Computed values

Crystal	Theory	Remark	Segregation energy relative to the most stable site in bulk Ru (negative = favourable) [eV]
H diffusion along the (11-24)[1-100] symmetric tilt grain boundary in hcp Ru	DFT (PBEsol)	the same calculation in r2SCAN missed its lab check	-0.40